Simulation summary

| Compound | Symmetry | Case | Functional | Remark | Result |
|---|---|---|---|---|---|
| 4H-silicon carbide | - | carbon-sulfur pair (C_i–S_C), cubic-like C lattice site (k), N↑ − N↓ = 1 at charge +3 and 0 at charge +2 (moments in μB), local-minimum but not lowest-energy structure at charge +2 | DFT-r2SCAN | the pair isn't bound at some charges; such barriers missed their lab check, and real ones can be far lower | classical hole capture barrier at charge +2 from the configuration coordinate diagram 0.08 eV; Marcus-theory energy barrier to hole capture, initial charge +2 0.05 eV |
| monoclinic hafnia | P21/c | tungsten interstitial (W_i), total magnetization (μB): 0 for q = 0, 1 for q = -1 | HISS | the spin is unsure; a lower electronic state was found; such barriers missed their lab check, and real ones can be far lower | classical electron capture barrier at charge 0 from the configuration coordinate diagram 0.18 eV |
| silicon-I | - | nitrogen-aluminum pair (NSi–AlSi), total magnetization (μB): 0 for q = 0, 1 for q = -1 | HISS | one vibration describes it poorly; such barriers missed their lab check, and real ones can be far lower | classical electron capture barrier at charge 0 from the configuration coordinate diagram 0.17 eV |
| monoclinic zirconium dioxide | P21/c | selenium atom occupying an oxygen lattice site (SeO), 4-fold Zr-coordinated O site, mean distance 2.21 Å, total magnetic moment 0 μB for q = +6 and 1 μB for q = +5, metastable configuration for q = +6 | DFT-r2SCAN | it has rearranged away from the named sites; one charge is never the lowest (negative U); an unsure charge correction; the carrier changes its orbital on the way; one vibration describes it poorly; the host also self-traps holes; such barriers missed their lab check, and real ones can be far lower | classical hole capture barrier at charge +5 from the configuration coordinate diagram 0.67 eV |
| wurtzite AlN | P63mc | Ti on Al's site, net spin 0 μB at charge +1 and 1 μB at charge 0 | DD-r2SCAN | from an extrapolated curve; such barriers missed their lab check, and real ones can be far lower | classical electron capture barrier at charge +1 from the configuration coordinate diagram 1.02 eV |
| wurtzite gallium(III) nitride | P63mc | vacancy-oxygen pair (VN–ON), total magnetic moment 0 μB for q = +2 and 1 μB for q = +1, metastable configuration at q = +2 | DFT-r2SCAN | the pair isn't bound at some charges; such barriers missed their lab check, and real ones can be far lower | classical electron capture barrier at charge +2 from the configuration coordinate diagram 0.00 eV; Marcus activation energy for electron capture by the defect in charge state +2 0.01 eV; classical hole capture barrier at charge +1 from the configuration coordinate diagram 0.44 eV; Marcus-theory energy barrier to hole capture, initial charge +1 0.45 eV |
| α-aluminum oxide | R-3c | vacancy-magnesium pair (VO–MgAl), total magnetization (μB): 1 for q = 0, 0 for q = -1 | DFT-r2SCAN | from an extrapolated curve; such barriers missed their lab check, and real ones can be far lower | classical hole capture barrier at charge -1 from the configuration coordinate diagram 0.94 eV |